At the DFT (r2SCAN) level, the (11-20) face of BaRh2Sb (R-3m, #166) (4.5 Å film) shows a density of states within about 0.2 eV of the Fermi energy of 0.873 states/eV per atom.
According to SevenNet-l3i5 (machine-learned potential), the (1 1 0) face of Heusler AlCo2Ti (6.1 Å film) has a surface energy per unit area of 1.86 J m-2.
At the r2SCAN+D3(BJ)-ATM level, Ba2Pd4S7Sb (P1, #1) (far pair) shows a computed energy separation between the highest filled and lowest empty states of 0.000 eV.
At the r2SCAN-L level, GaIrZr4 (I422, #97) (remark: doubtful: it includes the strain energy of another functional's geometry) shows a ΔEf of -0.57 eV/atom.
According to r2SCAN+SOC, Ba4CuPt7 (C222_1, #20) (middle pair) (remark: doubtful: it includes the strain energy of another functional's geometry) has a pair interaction energy (negative = attractive) of 0.015 eV.
According to SCAN+rVV10, LiSe2V (R3m, #160) has a computed lowest direct bandgap of 0.764 eV.
According to DFT (r2SCAN), Ag3S3SeV (R3m, #160) has a photon energy at which the absorption coefficient reaches 10 μm⁻¹ of 1.579 eV, a power reflection coefficient at 589 nm of 23.46 %, a refractive index n (λ = 589 nm) of 2.717, an optical extinction coefficient at a wavelength of 589 nm of 0.619, a refractive index n (λ = 193 nm) of 1.990 and an optical extinction coefficient at a wavelength of 193 nm of 1.154.
According to hybrid DFT (HSE06), Rb4PbBr6 (R-3c) has a computed largest Eg near the Fermi energy of 4.818 eV and a computed energy separation between the highest filled and lowest empty states of 4.818 eV.
According to DFT (LDA), Ge substituting for Sn in Ti5Sn3 (P63/mcm) (1 in 12) has a density of states within about 0.4 eV of the Fermi energy of 0.946 states/eV per atom.
At the hybrid DFT (HSE06) level, Al8Ga3InY4 (I4/mmm, #139) shows a ΔEf of -0.49 eV/atom.
At the rVV10 level, a neutral Nb interstitial in NbWV2S8 (Pmm2) (24-atom cell) shows a maximum host-atom displacement Δr_max of 0.143 angstrom.
According to WC, Ag4AsSb3Se4 (Pm, #6) (remark: doubtful: it includes the strain energy of another functional's geometry) has a ΔEf of -0.02 eV/atom.